At the LDA level, GaAlK2S4 (C2) (remark: doubtful: it includes the strain energy of another functional's geometry) shows a mixing energy relative to KAlS2 and KGaS2 in the C2/c structure of 2.004 meV/atom.